Within ωB97X-D3(BJ), the prereaction complex for the ligand exchange WO2Cl2(g) + Al(C2H5)3(g) → WO2(C2H5)Cl(g) + Al(C2H5)2Cl(g) (singlet state) is found to have a ΔS(298 K, 1 bar) relative to separated reactants of -204.7 J/(mol K), an O–Al bond length (additional bond between the reactants) of 1.91 Å, a bond order (Mayer) of the additional O···Al bonding interaction between the reactants of 0.53 and a Hirshfeld fragment charge (first reactant) of 0.09 e.
the reactant complex of the gas-phase protolysis Ru(Me-amd)2(CO)2 + H2O2 → Ru(Me-amd)(OOH)(CO)2 + HMe-amd (singlet; HMe-amd: N,N'-dimethylacetamidine, Me-amd: N,N'-dimethylacetamidinate) was studied in ωB97X-D3(BJ), where its ΔS(298 K, 1 bar) relative to separated reactants equals -154.0 J/(mol K) and its Hirshfeld fragment charge (first reactant) equals 0.11 e.
Within ωB97X-D3(BJ), the reactant complex of the gas-phase insertion Pt(MeCp)(CH3)3 + GeH2 → Pt(GeH2CH3)(MeCp)(CH3)2 (singlet) is found to have a ΔS(298 K, 1 bar) relative to separated reactants of -168.7 J/(mol K), a d(C–Ge) of the shorter extra bond linking the two reactants of 2.09 Å, a Mayer BO (C-Ge, shorter additional reactant–reactant bond) of 0.70, a length of the longer additional bond between the reactants (C-Ge) of 4.55 Å, a Mayer bond order of the longer additional C-Ge bond between the two reactants of 0.18 and a Hirshfeld fragment charge (first reactant) of 0.06 e.
Within ωB97X-D3(BJ), the product complex of the gas-phase protolysis Ta((CH3)3CN)(N(CH3)2)3 + HCOOH → Ta((CH3)3CN)(N(CH3)2)2(HCOO) + HN(CH3)2 (singlet state) is found to have a ΔS(298 K, 1 bar) relative to separated reactants of -189.0 J/(mol K) and a Hirshfeld fragment charge (first reactant) of 0.13 e.
the product complex of the gas-phase reaction Ru(cyclo[CHCHCHCHN])(EtCp) + Si(CH3)(OSiH3)3 → Ru(cyclo[CHCHCHCHN])(CH3) + Si(OSiH3)3(cyclo[C(CH2CH3)CHCHCHCH]) (singlet; second reactant: a molecular model of a methyl; surface modeled: a low-k organosilicate) was studied in ωB97X-D3(BJ), where its ΔS(298 K, 1 bar) relative to separated reactants equals -227.0 J/(mol K), its Ru–Si bond length (additional bond between the reactants) equals 2.35 Å, its bond order (Mayer) of the additional Ru···Si bonding interaction between the reactants equals 0.74, its Ru–H bond length (additional bond between the reactants) equals 1.58 Å, its bond order (Mayer) of the additional Ru···H bonding interaction between the reactants equals 0.59 and its Hirshfeld fragment charge (first reactant) equals 0.26 e.